r²SCAN predicts that GaNaFr2Cl5F (I4mm) has a CBM effective mass of 0.48 m₀.

r2SCAN+D3(BJ) predicts that ReLi2Cl6 (R-3) (remark: doubtful) has a CBM effective mass of 2.51 m₀.

DFT-LDA predicts that NaHgBiBr3Cl3 (P1) has a CBM effective mass of 1.44 m₀.

DFT-LDA gives Ga2B2AsPSb2 (C2) (remark: doubtful: the gap is so narrow that the bands may be inverted) a CBM effective mass of 0.26 m₀.

DFT-LDA predicts that AgCuS2C2O6F6 (R3) has a CBM effective mass of 1.07 m₀.

r²SCAN predicts that Lu4Sr3O9 (R3) has a CBM effective mass of 0.42 m₀.

r2SCAN+D3(BJ)-ATM gives SnSi2Ge3N8 (Pm) a CBM effective mass of 0.31 m₀.

GGA-PBEsol predicts that WTiNaKN4 (I-4) has a CBM effective mass of 1.06 m₀.

LAK gives Sc5InN6 (P-3m1) a CBM effective mass of 0.42 m₀.

HSE03 gives TiHf2Se3S3 (P1) (remark: doubtful) a CBM effective mass of 0.57 m₀.

DFT-LDA gives Cs2BrClF4 (P2/m) a CBM effective mass of 3.19 m₀.

r²SCAN predicts that SrH2PbO2BrCl (Cm) has a CBM effective mass of 0.73 m₀.